tetragonal HfZrCoSi<sub>2</sub> in I-4m2 by PET-OMat-S (machine-learned potential) => frequency of the lowest Γ-point optical mode (negative values denote imaginary frequencies) 90.15 cm^-1
MgZnBi, neutral Zn vacancy (VZn) in a sheet, 24-atom cell by LDA (remark: doubtful) => E<sub>vac</sub> − E<sub>F</sub> 4.38 eV